First-principles data

1. GeNF in Cmc21: r2SCAN+rVV10 and r2SCAN Froehlich coupling parameter of the electron polaron 1.42, electron-polaron binding energy E_b 88 meV, m*_pol (electron) 0.46 m0, hole Fröhlich coupling constant 3.48, hole polaron binding energy 221 meV, mean longitudinal optical phonon energy 60 meV